Computed values

r2SCAN+rVV10 gives a (010) slab of nitrogen dioxide (NO₂) (Pnma) a surface energy of 0.20 J m⁻².

r2SCAN gives LiLaGe (P-62m) (no spin) a K_0 of 53 GPa.